DFT results

Formula, System, Theory, "min. d(C–Ti), adsorbate C to surface Ti [Å]"
Cr(CO)6 adsorbate on a clean TiN(100) substrate, associative (non-dissociative) adsorption at 0.86 nm⁻², rev-vdW-DF2, 2.14